Simulation summary

A Cl atom (bonded to Si, and to Hf of the surface) of intact adsorbed Si2Cl6 on amorphous HfO2 with 6.7 OH per nm² (coverage 0.84 per nm²) was studied in r2SCAN ΔSCF on r2SCAN+rVV10 geometries (remark: not checked against measurements; one small patch, and a learned potential made the glass; at best metastable, as a reacted form is lower), where its Cl 2p3/2 core-electron binding energy shift (ΔCEBE) relative to Cl bound to Si in an isolated Si2Cl6 molecule equals -3.59 eV, its initial-state contribution to the Cl 2p3/2 core-level shift relative to Cl bonded to Si in gas-phase Si2Cl6 equals -2.16 eV and its final-state component ΔE_final of the Cl 2p3/2 shift from Cl bonded to Si in Si2Cl6 gas equals -1.43 eV.